Computed values

According to r²SCAN, Fe2In4Y5 (Pbam) has a volume of 24.2 Å^3/atom. At the r²SCAN level, Mo4TiV3 (P4/mmm) shows a volume of 14.6 Å^3/atom.